## La₆CoSn₂ (space group P6̄2m), +1.5% biaxial strain in the (0001) plane, other dimensions held
v2-sregTM results
calculated E_g: 0.00 eV

## RbAgBr3 (space group I4/m), +3% uniaxial strain along [100], other dimensions held
HSE06 results
calculated E_g: 0.00 eV

## TiIr₂Ga (space group I4/mmm), -2% uniaxial strain along [001]
PBEsol+DMFT results
calculated E_g: 0.00 eV

## CoPt5 (space group Amm2)
HSE03 results
calculated E_g: 0.00 eV

## MgMnCo₂ (space group R3̄m)
r2SCAN results
remark: doubtful
calculated E_g: 0.00 eV

## NiCu₂Sn₄ (space group C2/m)
r2SCAN results
calculated E_g: 0.00 eV

## Na₂LaScTe₄ (space group P2/m), on the lattice of Na2YScTe4
HSE06 results
calculated E_g: 1.46 eV

## TaCuGa₂ (space group P4/mmm)
MS2 results
calculated E_g: 0.00 eV